ordered PbZr$_{0.5}$Hf$_{0.5}$Se$_3$ [Cm] by PBEsol (remark: doubtful) -> harmonic mean of the directional hole effective masses 0.423 mₑ
MgHfAs$_2$ [I$\bar{4}$2d] by PBE (remark: doubtful) -> harmonic mean of the directional hole effective masses 1.347 mₑ
rock-salt lithium chloride [Fm$\bar{3}$m], at 3 GPa by GLLB-SC (remark: doubtful) -> harmonic mean of the directional hole effective masses 1.178 mₑ
ordered W$_{0.25}$Mo$_{0.75}$S$_{0.5}$Se$_{1.5}$ [Cm], -1.5% biaxial strain in the (100) plane by GFN1-xTB (tight binding) (remark: doubtful: it relaxed to a cell whose proportions differ from the given one's by over 8%) -> harmonic mean of the directional hole effective masses 0.976 mₑ, energy relative to the unstrained structure 4.703 meV per atom, direction-averaged in-plane stress σ$_{ip}$ (positive for tension) -2.695 GPa
ZrGeO4 [Pmn21], +1.5% biaxial strain in the (100) plane by LDA -> harmonic mean of the directional hole effective masses 1.867 mₑ
Tl$_2$SrPbI$_6$ [C2/m], -3% biaxial strain in the (001) plane by PBEsol (remark: doubtful) -> harmonic mean of the directional hole effective masses 0.499 mₑ
bismuth(III) telluride (Bi$_2$Te$_3$), atomically thin sheet, +3% uniaxial strain along a shortest lattice vector by PBEsol (remark: doubtful) -> harmonic mean of the directional hole effective masses 0.351 mₑ
La2ScTaO7 [Cmmm], on the lattice of La2LuTaO7 by PBEsol (remark: doubtful) -> harmonic mean of the directional hole effective masses 1.331 mₑ
tetragonal CsPb$_2$Cl$_5$ [I4/mcm], on the lattice of CsPb2Br5 by PBEsol+D3 -> harmonic mean of the directional hole effective masses 2.401 mₑ
ordered MoS$_{1.5}$Se$_{0.5}$, atomically thin sheet, +1% biaxial strain in its plane by GFN1-xTB (tight binding) -> harmonic mean of the directional hole effective masses 1.215 mₑ, energy relative to the unstrained structure 2.025 meV per atom, average in-plane stress σ$_{2D}$ (+ tensile, − compressive) 1.016 N/m
ordered In$_{0.25}$Ga$_{0.75}$Te$_{0.5}$Se$_{0.5}$ [P3m1] by r2SCAN+D3(BJ)-ATM -> harmonic mean of the directional hole effective masses 0.333 mₑ, Hill shear modulus 15.83 GPa, polycrystalline Young's modulus (Hill) 39.35 GPa, c$_{11}$ 77.86 GPa, c$_{12}$ 21.10 GPa
ordered Rb$_{0.5}$Na$_{0.5}$LiO [Pmn2$_1$], +2.4% uniaxial strain along [001], other dimensions held by PBEsol -> harmonic mean of the directional hole effective masses 1.828 mₑ, energy relative to the unstrained structure 0.418 meV per atom, stress along the uniaxial loading direction (positive for tension) 0.614 GPa
Ag$_3$Cu$_5$O$_4$ [C2] by PBEsol+U+D3(BJ) -> harmonic mean of the directional hole effective masses 0.542 mₑ
wurtzite ZnSe [P63mc], +3% biaxial strain in the (0001) plane by GLLB-SC -> harmonic mean of the directional hole effective masses 0.259 mₑ; vs expt.: unstrained ZnSe (zincblende, F-43m): hole mass = 0.6 m_e (300 K)
ScYN$_2$ [P3m1] by PBEsol -> harmonic mean of the directional hole effective masses 0.433 mₑ, Hill shear modulus 50.88 GPa, polycrystalline Young's modulus (Hill) 136.3 GPa, c$_{11}$ 193.9 GPa, c$_{12}$ 150.4 GPa
MoS2, sheet, +2.4% biaxial strain in its plane by PBE -> harmonic mean of the directional hole effective masses 1.869 mₑ, energy relative to the unstrained structure 15.83 meV per atom, average in-plane stress σ$_{2D}$ (+ tensile, − compressive) 3.595 N/m
cubic Cs3Sb [Fm-3m], at 0.5 GPa by PBEsol -> harmonic mean of the directional hole effective masses 0.612 mₑ
MnCr2O4 [F-43m] by PBEsol (remark: doubtful) -> harmonic mean of the directional hole effective masses 2.804 mₑ
Al2SeS [R3m] by r2SCAN+rVV10 -> harmonic mean of the directional hole effective masses 0.588 mₑ
rutile ZnF2 [P42/mnm], +3% uniaxial strain along [001], other dimensions held by r2SCAN (remark: doubtful) -> harmonic mean of the directional hole effective masses 1.715 mₑ
Ta3VO10 [Amm2], +1.5% shear strain between [001] and [100] by r2SCAN (remark: doubtful) -> harmonic mean of the directional hole effective masses 4.198 mₑ
ordered SnS$_{0.5}$Te$_{0.25}$Se$_{0.25}$ [Pm], -2.4% biaxial strain in the (001) plane by rVV10 (remark: doubtful: the gap is so narrow that the bands may be inverted) -> harmonic mean of the directional hole effective masses 0.440 mₑ
Ge$_2$Ga$_2$O$_5$ [P$\bar{3}$m1] by rev-vdW-DF2 -> harmonic mean of the directional hole effective masses 1.075 mₑ
ScGe$_2$SbS$_5$ [P3m1] by GLLB-SC -> harmonic mean of the directional hole effective masses 0.686 mₑ
C$_5$Si [P3m1], -1.5% biaxial strain in the (0001) plane by PBE -> harmonic mean of the directional hole effective masses 0.539 mₑ
MgZrTa$_2$O$_8$ [Cm], +2% biaxial strain in the (001) plane by PBE (remark: doubtful) -> harmonic mean of the directional hole effective masses 1.349 mₑ
Ba$_3$Ti$_2$ZrO$_9$ [Cmmm] by WC (remark: doubtful) -> harmonic mean of the directional hole effective masses 1.271 mₑ
lanthanum bismuth scandium oxide LaBiSc2O6 [#164] by PBE -> harmonic mean of the directional hole effective masses 1.584 mₑ
lutetium yttrium aluminum oxide LuYAl2O6 [#44] by PBE -> harmonic mean of the directional hole effective masses 1.039 mₑ, Hill shear modulus 95.74 GPa, polycrystalline Young's modulus (Hill) 245.2 GPa, ν$_H$ 0.281, longitudinal acoustic velocity (polycrystalline average) 6.865 km/s
Cs2AlGaS4 [C2] by MS2 -> harmonic mean of the directional hole effective masses 2.200 mₑ
YGaAl$_2$N$_4$ [Pm], on the lattice of InGaAl2N4 by PBEsol -> harmonic mean of the directional hole effective masses 2.465 mₑ
Al$_3$Ta$_3$N$_8$ [Pm], +1.5% biaxial strain in the (001) plane, other dimensions held by PBEsol -> harmonic mean of the directional hole effective masses 1.340 mₑ, energy relative to the unstrained structure 5.381 meV per atom, direction-averaged in-plane stress σ$_{ip}$ (positive for tension) 4.347 GPa